Calculated properties

According to PET-OMAD-S (machine-learned potential), L12 TiPt3 (Pm-3m) (ε = -3% along [110], all other strain components zero) has a strain-induced change in total energy of 18.71 meV/atom and a σ_uniaxial (tensile > 0) of -14.27 GPa.
According to Stillinger-Weber (force field), Hg4ZnSeTe4 (I-4m2) (+2% biaxial strain in the (001) plane, other dimensions held) has a strain-induced change in total energy of 7.758 meV/atom and a mean in-plane stress (negative in compression) of 1.907 GPa.
At the BEEF-vdW level, Ag1 Cu4 Ir1 (P3m1) (+3% strain applied along the [11-20] axis) shows a strain-induced change in total energy of 3.995 meV/atom and a σ_uniaxial (tensile > 0) of 3.345 GPa.
At the PET-OMat-S (machine-learned potential) level, Fe1 Ni4 Pd4 (I4/mmm) (+3% (110) biaxial strain, out-of-plane dimension fixed) shows a strain-induced change in total energy of 24.07 meV/atom and a mean in-plane stress (negative in compression) of 9.299 GPa.
At the r²SCAN level, A15 Mo3Al (+2.25% isotropic strain within the (111) plane) shows a strain-induced change in total energy of 18.09 meV/atom and a mean in-plane stress (negative in compression) of 8.409 GPa.
According to GGA-PBEsol, WMoRu5Ag (Amm2) (+2.4% biaxial strain in the (001) plane, other dimensions held) has a strain-induced change in total energy of 33.22 meV/atom and a mean in-plane stress (negative in compression) of 15.04 GPa.
At the LDA level, S4 Se1 Ti1 (P2/m) (-3.6% (100) biaxial strain, out-of-plane dimension fixed) (remark: doubtful: it relaxed to a cell whose proportions differ from the given one's by over 8%) shows a strain-induced change in total energy of 31.18 meV/atom and a mean in-plane stress (negative in compression) of -7.957 GPa.
At the SevenNet-0 (machine-learned potential) level, SiGe3N4O2 (P1) (+3% biaxial strain in the (001) plane) shows a strain-induced change in total energy of 14.98 meV/atom and a mean in-plane stress (negative in compression) of 5.779 GPa.